Calculated properties

| formula | space group | system | method | stored elastic energy at 10% elongation [meV atom⁻¹] |
|---|---|---|---|---|
| Cu | Fm-3m | ordered substitutional alloy with Pt occupying 1/16 of the Cu sites, neutral Cu15Pt cell of space group Im-3m, uniaxial tension along [110], other stress components relaxed | r²SCAN | 28.9 |